formula, symmetry, method, E_f [eV per atom]
BaCa2O3, I4/mmm, r2SCAN meta-GGA, -2.91
Y2CoSnO6, P21/m, r2SCAN+U+rVV10, -2.82
V2FeIr, P42/mmc, r2SCAN meta-GGA, -0.38
Pb5HfO8, P21212, r2SCAN+rVV10, -1.76
Mn2IrAl, Pnma, r2SCAN meta-GGA, -0.57
Na4MgIn2TiSe2S6, C2/m, HSE06 hybrid DFT, -1.18
CoSi9, R-3m, r2SCAN meta-GGA, -0.04
Tb2FeNiSi2, Pmn21, r2SCAN meta-GGA, -0.68